Calculated properties

Calculations on interstitial O near the interface of amorphous Al2O3 on bixbyite In2O3(001) (2.7 Å into the amorphous Al2O3 from interface 2, bonded to 1 Al + 1 In + 1 O at charge +2, bonded to 3 Al at charge -2) with TASK (remark: one site in one model; not converged with the cell's size; its depth differs with its charge; the same calculation in HSE06 missed its lab check) yield an effective correlation energy U_eff at charge state +1 of -0.37 eV.

With PBEsol on HSE06 geometries, we obtain for lanthanum replacing zirconium next to aluminum replacing zirconium in baddeleyite (ZrO2) (charge -1, spin 1/2, about C1 symmetry, nucleus: La with 7 O at 2.24 to 2.52 Å, part of the defect, 2.5 Å from the atom with the most spin) (remark: this charge is never the stable one; the isotropic part lacks core polarization) an isotropic hyperfine constant a_iso of ¹³⁹La of 74.9 MHz and a lanthanum-139 axial hyperfine parameter b (with A∥ = a + 2b) of 21.9 MHz.

With r2SCAN+rVV10, we obtain for the reaction Ga* + 3 F* + CF3COOH(g) → Ga vacancy + GaF2(CF3COO)(g) + HF(g) at a top Ga atom (originally bonded to 5 F) on GaF3(01-12) at its fivefold site (2.01 nm² cell) (remark: this method missed its lab check on which materials etch) an overall reaction energy, normalized per atom removed of 4.41 eV.

Calculations on the recoil ejection of F from the surface of F-modified Cl-Si(111) (originally one Cl on each top Si, 7.8 F/nm² in place of Cl) (kick along the outward normal to the F atom, which has 1 F-Si bond to the surface and is outermost, 1.15 nm² cell at 0 K) with r2SCAN molecular dynamics (remark: not checked against measurements) yield an estimated kinetic energy remaining in the outward motion of F once free of the surface, given a recoil of 6.741 eV of 0.08 eV and an estimated kinetic energy remaining in the outward motion of F once free of the surface, given a recoil of 8.312 eV of 2.02 eV.

Calculations on a loss peak (mostly the O-H stretch of OH bonded to Ga and In; the higher in wavenumber of 2 such) in the infrared difference spectrum (after less before, reacting groups only, field normal to the surface, 20 cm-1 line width) of the step O-H* + O-AlCl2* → (O)2AlCl* + HCl (earlier: AlCl3 monomer binds at O-H and loses Cl as HCl) on amorphous InGaZnO4 surface model (OH coverage = 6.9 nm⁻²) (1.2 nm² cell) with r2SCAN+rVV10 (remark: not checked against measurements; one small patch, and a learned potential made the glass; other bonds also changed, which the equation doesn't show; the product may have lower forms) yield a loss of infrared intensity per cell, expressed as that of a single line of equal height of 27 km/mol.

Calculations on NF3 adsorbed on chlorinated monoclinic HfO2(-111), with 2.3 terminal Cl and 6.9 bridging Cl per nm² (coverage 0.76 per nm², intact) with ωB97M-V//r2SCAN+rVV10 (remark: not checked against measurements) yield a ΔE_ads (negative means binding) of -0.22 eV.

Calculations on beryllium replacing gallium in luzonite-type Ga0.75Al0.25As (an ordered alloy, with the pure elements as reservoirs) with rev-vdW-DF2 with HSE06 band edges (remark: not checked against measurements) yield a defect formation energy at mid-gap of 0.07 eV and a stable charge state q at midgap EF of -1 e.

With RPBE//rev-vdW-DF2, we obtain for the decomposition of surface-bound PF3 to surface-bound PF2 and fluorine adatom on Rh(100) (remark: not checked against measurements) a surface reaction energy ΔE, each adsorbate in its own cell of 0.24 eV.

With r2SCAN, we obtain for an additional Cl atom in a-Ru80P20 (mean over cells, without zero-point energy) (remark: not checked against measurements; a most stable site has a host atom moved to another place, and a lower one may have been missed; a site's energy may be too low, if the glass itself settled; a learned potential made the glass) a solution energy Es per dissolved atom at the energetically preferred site, from Cl2 gas of 1.71 eV.

Calculations on a bilayer of CdI2-prototype CaBr2 with antiparallel layers sliding from the AbC AcB to the AbC BaC stacking (sites lettered from the bottom, anions in capitals) with rev-vdW-DF2 (remark: not checked against measurements) yield an in-plane lattice constant held at the single-layer value of 4.216 Å, a change in the electrostatic potential step (top vacuum minus bottom vacuum) of 68.6 mV, a magnitude of ΔP_2D/2 on switching (out-of-plane dipole per unit area) of 0.304 pC/m, a 2D elastic tensor component C11 of one layer of 23.0 N/m and a 2D elastic tensor component C12 of one layer of 4.4 N/m.

Calculations on S on C's site next to S on C's site in C (Fd-3m) (charge 0, C2h but nearly D3d symmetry) with r2SCAN yield a S–S bond length at the defect of 1.628 Å and a net μ_spin of 0 μB.

Calculations on the splitting of surface-bound CoCl2 into surface-bound CoCl and Cl on the Co/Si-terminated (100) face of CoSi already carrying 13.7 adsorbed silicon atoms per square nanometer (1.17 nm² cell) with rev-vdW-DF2 (remark: this method missed its lab check on clean surfaces' barriers; it may split as it lands; the saddle has no imaginary mode on a rigid slab) yield an energy barrier for the surface reaction from the adsorbed initial state of 0.07 eV.